Within r2SCAN meta-GGA, rhombohedral Mg<sub>2</sub>Ni<sub>3</sub>Rh (R-3m, #166) is found to have a modulus of the nickel nuclear quadrupole coupling e²Qq/h of 4.29 MHz, a highest Ni NQR frequency of 2.47 MHz, a principal component of the electric field gradient at the rhodium site of -4.38 ×10²¹ V/m² and a η<sub>Q</sub>(Rh) of 0.00.
orthorhombic Hf<sub>2</sub>Rh<sub>5</sub>Sb (Pbam, #55) was studied in r2SCAN meta-GGA, where its modulus of the antimony nuclear quadrupole coupling e²Qq/h equals 145 MHz and its highest Sb NQR frequency equals 42.5 MHz.
Within r2SCAN meta-GGA, SrSc2Pt3 (P4/mmm) is found to have a modulus of the scandium nuclear quadrupole coupling e²Qq/h of 6.11 MHz and a highest Sc NQR frequency of 1.31 MHz.
orthorhombic La<sub>2</sub>Mg<sub>4</sub>CoPd (Amm2, #38) was studied in r2SCAN meta-GGA, where its modulus of the palladium nuclear quadrupole coupling e²Qq/h equals 210 MHz and its highest Pd NQR frequency equals 60.2 MHz.
Within r2SCAN+rVV10, RbPdPuTe3 (P21/m) is found to have a modulus of the palladium nuclear quadrupole coupling e²Qq/h of 150 MHz and a highest Pd NQR frequency of 40.7 MHz.
Within r2SCAN meta-GGA, monoclinic Na<sub>2</sub>LiCe<sub>3</sub>S<sub>6</sub> (C2/m, #12) is found to have a modulus of the lithium nuclear quadrupole coupling e²Qq/h of 0.0076 MHz and a highest Li NQR frequency of 0.0038 MHz.
tetragonal BaCu<sub>4</sub>SbAs<sub>2</sub> (P4/mmm, #123) was studied in r2SCAN meta-GGA, where its modulus of the copper nuclear quadrupole coupling e²Qq/h equals 17.8 MHz, its highest Cu NQR frequency equals 8.98 MHz, its principal component of the electric field gradient at the arsenic site equals 5.62 ×10²¹ V/m², its η<sub>Q</sub>(As) equals 0.00, its modulus of the arsenic nuclear quadrupole coupling e²Qq/h equals 42.3 MHz and its highest As NQR frequency equals 21.1 MHz.
rhombohedral CaZn<sub>9</sub>In<sub>2</sub> (R-3m, #166) was studied in r2SCAN meta-GGA, where its modulus of the indium nuclear quadrupole coupling e²Qq/h equals 63.5 MHz and its highest In NQR frequency equals 10.6 MHz.
Within r2SCAN meta-GGA, monoclinic La<sub>2</sub>Ru<sub>2</sub>Ga<sub>2</sub>B (C2/m, #12) is found to have a modulus of the ruthenium nuclear quadrupole coupling e²Qq/h of 73.6 MHz, a highest Ru NQR frequency of 21.8 MHz, a principal component of the electric field gradient at the gallium site of -6.35 ×10²¹ V/m², a η<sub>Q</sub>(Ga) of 0.94, a modulus of the gallium nuclear quadrupole coupling e²Qq/h of 26.2 MHz and a highest Ga NQR frequency of 14.9 MHz.
Within r2SCAN meta-GGA, tetragonal Sc<sub>2</sub>RuZnC (P4/mmm, #123) is found to have a modulus of the ruthenium nuclear quadrupole coupling e²Qq/h of 264 MHz, a highest Ru NQR frequency of 79.3 MHz, a principal component of the electric field gradient at the zinc site of -1.44 ×10²¹ V/m², a η<sub>Q</sub>(Zn) of 0.00, a modulus of the zinc nuclear quadrupole coupling e²Qq/h of 4.24 MHz and a highest Zn NQR frequency of 1.27 MHz.
Within r2SCAN meta-GGA, tetragonal V<sub>5</sub>GaB<sub>2</sub> (I4/mcm, #140) is found to have a modulus of the boron nuclear quadrupole coupling e²Qq/h of 0.418 MHz and a highest B NQR frequency of 0.209 MHz.
La2Ru2Cu (Immm) was studied in r2SCAN meta-GGA, where its modulus of the ruthenium nuclear quadrupole coupling e²Qq/h equals 72.1 MHz, its highest Ru NQR frequency equals 19.1 MHz, its principal component of the electric field gradient at the copper site equals 5.47 ×10²¹ V/m², its η<sub>Q</sub>(Cu) equals 0.58, its modulus of the copper nuclear quadrupole coupling e²Qq/h equals 29.1 MHz and its highest Cu NQR frequency equals 15.3 MHz.
monoclinic Cr<sub>2</sub>TaS<sub>6</sub> (C2/m, #12) was studied in r2SCAN+rVV10, where its modulus of the tantalum nuclear quadrupole coupling e²Qq/h equals 1081 MHz and its highest Ta NQR frequency equals 223 MHz.
Within r2SCAN+U, CrTiO3(OH) (Pmc21) is found to have a modulus of the titanium nuclear quadrupole coupling e²Qq/h of 15.7 MHz, a highest Ti NQR frequency of 3.14 MHz, a principal component of the electric field gradient at the hydrogen site of 4.01 ×10²¹ V/m², a η<sub>Q</sub>(H) of 0.01, a modulus of the hydrogen nuclear quadrupole coupling e²Qq/h of 0.277 MHz and a highest H NQR frequency of 0.209 MHz.
Within r2SCAN meta-GGA, monoclinic Ba<sub>2</sub>AuAl<sub>2</sub> (C2/c, #15) is found to have a modulus of the aluminum nuclear quadrupole coupling e²Qq/h of 6.76 MHz and a highest Al NQR frequency of 1.93 MHz.
Within r2SCAN+rVV10, tetragonal CaIn<sub>2</sub>Bi (I-4m2, #119) is found to have a modulus of the bismuth nuclear quadrupole coupling e²Qq/h of 111 MHz and a highest Bi NQR frequency of 18.6 MHz.